* TaCr2 (Fd-3m), Li substituting for Cr, 1 in 16: r2SCAN density of states within about 0.4 eV of the Fermi level 0.740 states/eV per atom
* Pt2PdAu9 (P4/mmm), Cu substituting for Au (site 2 of 4), 1 in 18: r2SCAN+D3(BJ)+SOC density of states within about 0.4 eV of the Fermi level 0.418 states/eV per atom
* ScPd2Cu (P4/mmm), Ag atom occupying a Cu lattice site (Ag_Cu), 1 in 8: r2SCAN density of states within about 0.4 eV of the Fermi level 0.377 states/eV per atom
* BaSn2Ge2 (I4/mmm), Ca substituting for Ba, 1 in 5: r2SCAN density of states within about 0.4 eV of the Fermi level 0.416 states/eV per atom
* Mn2CoS5O (Cm): r2SCAN+rVV10 density of states within about 0.4 eV of the Fermi level 0.452 states/eV per atom, spin polarisation near the Fermi level 40.82 %, largest spin moment on one atom 2.991 μB, energy of mixing from Mn2CoO6 and Mn2CoS6 in the C2/m structure 76.73 meV/atom
* CuAl5 (P-3m1), Pb substituting for Al (site 3 of 3), 1 in 20: r2SCAN density of states within about 0.4 eV of the Fermi level 0.367 states/eV per atom
* LaNi4B (P-31m), Al atom occupying a B lattice site (Al_B), 1 in 6: r2SCAN+SOC density of states within about 0.4 eV of the Fermi level 0.580 states/eV per atom
* Ti6CuAl5 (Cmmm): r2SCAN density of states within about 0.4 eV of the Fermi level 0.850 states/eV per atom
* NbRh5Si (P4/mmm), neutral N in an interstitial position (N_i), 28-atom cell: WC density of states within about 0.4 eV of the Fermi level 0.721 states/eV per atom
* HfNi12Al3 (P4/mmm), Ag atom occupying a Ni lattice site (Ag_Ni) (site 3 of 5), 2.08% Ag: PBEsol density of states within about 0.4 eV of the Fermi level 0.897 states/eV per atom, spin polarisation near the Fermi level -16.16 %, net spin moment of the cell 5.984 μB, largest spin moment on one atom 0.249 μB
* AgIn4Bi (Pm), Pb atom occupying an In lattice site (Pb_In) (site 3 of 4), 6.25% Pb: HSE06 density of states within about 0.4 eV of the Fermi level 0.363 states/eV per atom
* Sc2TiRu3Si3 (Cm), As substituting for Si (next to 3 Ru, 4 Sc and 2 Ti), 1 in 9: HISS+SOC density of states within about 0.4 eV of the Fermi level 0.232 states/eV per atom